Computed values

We ran r²SCAN on an O atom (bonded to 1 In and 3 Zn; 3.28 Å from the defect) at an O vacancy (charge +2; the missing O was bonded to 1 In and 3 Zn; nearest metals Zn at 2.0 Å, Zn at 2.1 Å, In at 2.3 Å, Zn at 2.6 Å and In at 3.2 Å) in amorphous-phase InGaZnO4 (remark: such values missed their lab check; a learned potential made the glass) and found that its ¹⁷O C_Q is -2.75 MHz and its quadrupole asymmetry parameter η is 0.59.